Simulation summary

crystal  system  theory  remark  result
amorphous In-Ga oxide (In:Ga = 1:2)  O atom (bonded to 2 In and 2 Ga; 3.68 Å from the defect) at an O vacancy (charge +2; the missing O was bonded to 2 In and 1 Ga; nearest metals Ga at 2.1 Å, In at 2.4 Å, In at 2.7 Å, Ga at 3.0 Å and Ga at 3.4 Å)  LAK on r2SCAN geometries  such values missed their lab check; a learned potential made the glass  quadrupole coupling C_Q of ¹⁷O 2.50 MHz
amorphous phase of In-Ga-Zn-O with 4:2:3 cation stoichiometry  O atom (bonded to 1 In, 2 Ga and 1 Zn at 1.84 to 2.36 Å), sample 1, generated by quenching, no defect introduced  r2SCAN with semicore states  such values missed their lab check; a learned potential made the glass; the sign means little, as η is near 1  quadrupole coupling C_Q of ¹⁷O 3.48 MHz
non-crystalline Si3N4 with 4.3 surface NH2 and 4.3 surface NH per square nanometer  reaction [C2F3O2]* + HfCl4 → Cl* + [C2F3O2]HfCl3 at a full inhibitor layer of CF3COOH (bound by CF3COOH + NH2* → C2O2F3* + NH3; 3.4 per nm²), less one molecule per cell,, 1.16 nm² supercell, gas pressure 10 Pa  transition-state theory on HSE06-D3(BJ)//r2SCAN+rVV10  not checked against measurements; its edge-sharing tetrahedra may be unusually reactive; one patch of a glass that a learned potential made; the slab has a lower form; with estimated vibrations  log10 of the rate constant of the reaction from the adsorbed state in s⁻¹ (250 °C) -6.4
gas-phase silylation Ti(N(CH3)2)2Cl2 + SiH4 → Ti(N(CH3)2)(SiH3)Cl2 + HN(CH3)2  -  PBE0-D3(BJ)//ωB97X-D3(BJ)  not checked against measurements  reaction enthalpy at 298 K 106.6 kJ/mol
amorphous SiO2 with 4.1 Si-CH3 per nm²  band of the Si-C stretch of CH3 bonded to Si (mixed with the motion of the slab's own bonds; 4 modes per cell), 1.5 nm² surface cell  rev-vdW-DF2  not checked against measurements; one small patch, and a learned potential made the glass; less sure, as it couples to atoms that were held  infrared intensity (per cell, field normal to the surface) 89 km/mol
clean Si(001)-2×1, strained by +1.5% in its plane  reaction S (adatom) + Si (top layer) → S (top layer) + Si (adatom) (an adatom's exchange into the top layer), 2.44 nm² cell  r2SCAN+rVV10  a bare dimer is flat rather than buckled in some state; on this stretched face a flat dimer may be lower  zero-point correction to the reaction energy -0.04 eV
gaseous EtSH  name: ethanethiol  ωB97M-V//ωB97X-D3(BJ)  not checked against measurements; the ion is at best metastable  adiabatic electron affinity (the anion is in loosely held pieces) -0.69 eV; anion vertical detachment energy (the anion is in loosely held pieces) 2.45 eV
amorphous phase of In-Ga-Zn-O with 5:1:6 cation stoichiometry  Ga atom (bonded to 4 O at 1.80 to 1.85 Å), sample 2, generated by quenching, no defect introduced  LAK on r2SCAN geometries  such values missed their lab check; a learned potential made the glass  quadrupole coupling C_Q of ⁷¹Ga 10.2 MHz
pristine tungsten (110) substrate  C atom (in C8H10O2Ru; bonded to O and Ru, and to 3 W of the surface; C-O 1.38 Å, C-Ru 2.10 Å, C-surface W 2.05 to 2.33 Å) of reacted tricarbonyl(2,3-dimethylbutadiene)ruthenium (split into C8H10O2Ru (on W) and CO (on W)), surface coverage 0.88 nm⁻²  RPBE ΔSCF on r2SCAN+rVV10 geometries  not checked against measurements; other products may be lower  core-level C 1s binding-energy shift (relative to C bonded to O and Ru in gaseous Ru(dmbd)(CO)3, after adding the adsorbate-free surface's work function) -3.56 eV
fluorinated monoclinic ZrO2(-111) (restructured, F-bearing) after a surface uptake of 1.5 HF nm⁻²  removal of one surface atom as ZrF4(g), 1.33 nm² supercell  r2SCAN+rVV10  not checked against measurements; an upper bound  removal energy (at the easiest site found, with any ligands taken from the surface) 3.05 eV
gas-phase reaction between NbI5 and SiH2 yielding the insertion product Nb(SiH2I)I4  -  ωB97X-D3(BJ)  the bond is only partly broken in the product  Nb-I distance (broken bond, in the product) 3.03 Å; Nb-I Mayer bond order (broken bond, in the product) 0.50; Nb-Si distance (new bond in the product) 2.55 Å; Nb-Si Mayer bond order (new bond in the product) 0.91; Si-I distance (new bond in the product) 2.45 Å; Si-I Mayer bond order (new bond in the product) 0.96
amorphous In-Ga-Zn oxide (In:Ga:Zn = 5:1:3)  O atom (neighbours Zn at 2.02 Å (which has 4 O), Zn at 2.04 Å (4 O), In at 2.18 Å (5 O), In at 2.21 Å (6 O)), defect-free, quenched sample 3, 1 eV broadening, energy scale calibrated to ZnO's measured peak  LAK with a full core hole on r2SCAN geometries  such values missed their lab check; a learned potential made the glass  onset of the O K-edge absorption (where the cross-section reaches 0.25 Mb) 531.48 eV; centroid of the O K-edge absorption (over 528 to 548 eV) 538.41 eV; peak energy of the O K-edge absorption (1st of 5 peaks) 532.7 eV; peak energy of the O K-edge absorption (2nd of 5 peaks) 535.6 eV; peak energy of the O K-edge absorption (3rd of 5 peaks) 539.1 eV; peak energy of the O K-edge absorption (4th of 5 peaks) 543.5 eV